First-principles data

Task: estimate the RPBE on rescaled r2SCAN geometries result for a freestanding 1.77 nm thick membrane with (110) surface orientation, made of Ir (Fm3̄m) (13 monolayers, 300 K, transport along [11̄0]) (remark: not checked against measurements).
Answer: ballistic conductance per unit width 33.7 G₀/nm, G_ballistic/A 1.46 ×10¹⁵ S/m², specific ballistic conductance (G/A) divided by its bulk value 0.732 and bulk-normalized conductivity (CRTA, same τ as bulk) 0.556

Task: estimate the DFT (r2SCAN) result for a free-standing 2.45 nm thick (111) film of CoSi2 (Fm-3m) (24 atomic layers, both faces Si-terminated and cut 0.77 Å above the next Co layer, 300 K, current along [10-1]) (remark: not checked against measurements).
Answer: ballistic conductance per unit width 24.5 G₀/nm, G_ballistic/A 0.773 ×10¹⁵ S/m², specific ballistic conductance (G/A) divided by its bulk value 0.968 and bulk-normalized conductivity (CRTA, same τ as bulk) 0.776

Task: estimate the PBEsol + non-self-consistent spin-orbit coupling on rescaled r2SCAN geometries result for a freestanding 0.67 nm thick membrane with (110) surface orientation, made of Rh (Fm3̄m) (5 monolayers, 300 K, transport along [001]) (remark: not checked against measurements; functionals differ widely on its moments).
Answer: ballistic conductance per unit width for a Fermi level shift of -0.2 eV 11.9 G₀/nm, ballistic conductance per unit width for a Fermi level shift of -0.1 eV 12.8 G₀/nm, ballistic conductance per unit width for a Fermi level shift of +0.1 eV 12.1 G₀/nm and ballistic conductance per unit width for a Fermi level shift of +0.2 eV 13.5 G₀/nm

Q: What does DFT (r2SCAN) give for a free-standing 0.8 nm thick (0001) film of MoP (P-6m2) (5 atomic layers, both faces Mo-terminated, with 5.5 O atoms/nm² adsorbed in an ordered layer on the top face, 300 K, current along [1-100]) (remark: not checked against measurements)?
A: The ballistic conductance per unit width for a Fermi level shift of -0.2 eV is 7.65 G₀/nm, the ballistic conductance per unit width for a Fermi level shift of -0.1 eV is 7.88 G₀/nm, the ballistic conductance per unit width for a Fermi level shift of +0.1 eV is 4.41 G₀/nm and the ballistic conductance per unit width for a Fermi level shift of +0.2 eV is 4.39 G₀/nm.

Task: estimate the PBEsol on rescaled r2SCAN geometries result for a freestanding 3 nm thick membrane with (100) surface orientation, made of Mo (Im3̄m) (19 monolayers, 300 K, transport along [001]) (remark: not checked against measurements).
Answer: ballistic conductance per unit width for a Fermi level shift of -0.2 eV 34.4 G₀/nm, ballistic conductance per unit width for a Fermi level shift of -0.1 eV 31.6 G₀/nm, ballistic conductance per unit width for a Fermi level shift of +0.1 eV 32.4 G₀/nm and ballistic conductance per unit width for a Fermi level shift of +0.2 eV 36.9 G₀/nm

Task: estimate the RPBE on rescaled r2SCAN geometries result for a freestanding 4.05 nm thick membrane with (110) surface orientation, made of NiAl (Pm3̄m) (20 monolayers, 300 K, transport along [11̄0]) (remark: not checked against measurements).
Answer: ballistic conductance per unit width for a Fermi level shift of -0.2 eV 45.8 G₀/nm, ballistic conductance per unit width for a Fermi level shift of -0.1 eV 46.6 G₀/nm, ballistic conductance per unit width for a Fermi level shift of +0.1 eV 47.3 G₀/nm and ballistic conductance per unit width for a Fermi level shift of +0.2 eV 48.1 G₀/nm

Q: What does DFT (r2SCAN) give for a freestanding 3.1 nm thick membrane with (111) surface orientation, made of Cu (Fm3̄m) (thickness: 15 atomic layers, top-side adsorbate: ordered N at 9 atoms/nm², temperature: 300 K, transport direction: [12̄1]) (remark: not checked against measurements; the adsorbed layer is unstable against desorbing as molecules)?
A: The ballistic conductance per unit width is 37.0 G₀/nm, the G_ballistic/A is 0.925 ×10¹⁵ S/m², the specific ballistic conductance (G/A) divided by its bulk value is 0.820, the bulk-normalized conductivity (CRTA, same τ as bulk) is 0.624 and the ballistic conductance normalized to the clean-film value in the same crystallographic direction is 0.851.

Task: estimate the PBEsol on rescaled r2SCAN geometries result for a free-standing 0.7 nm thick (10-10) film of Ru (P63/mmc) (6 atomic layers, both faces Ru-terminated and cut 0.78 Å above the next layer, with 8.7 H atoms/nm² adsorbed in an ordered layer on the top face, 300 K, current along [0001]) (remark: not checked against measurements; functionals differ widely on its moments).
Answer: ballistic conductance per unit width 9.86 G₀/nm, G_ballistic/A 1.09 ×10¹⁵ S/m², specific ballistic conductance (G/A) divided by its bulk value 0.645, bulk-normalized conductivity (CRTA, same τ as bulk) 0.329 and ballistic conductance normalized to the clean-film value in the same crystallographic direction 0.757